Calculated properties

Hf2Te3 (R3m); a learned potential, on a structure that the potential relaxed and DFT didn't; V_MLIP (MLIP-relaxed geometry, not DFT-relaxed): 28.26 A^3/atom; MLIP formation energy (MLIP-relaxed structure, no DFT relaxation): -0.862 eV atom⁻¹; machine-learned force field energy above the hull of competing phases (MLFF-optimised geometry, not optimised by DFT): 98 meV/atom
Zn3Si2P4Te (C2); r2SCANh; mean atomic volume: 20.4 A^3/atom